Q: What does MACE-MPA-0 (machine-learned potential) give for trigonal NbReS₃Se (P3m1, no. 156) (remark: doubtful: it includes the strain energy of another functional's geometry)?
A: The enthalpy of formation is -0.58 eV/atom.

Q: What does MACE-MPA-0 (machine-learned potential) give for orthorhombic GaAlP₂ (Pmc2₁, no. 26)?
A: The enthalpy of formation is -0.52 eV/atom.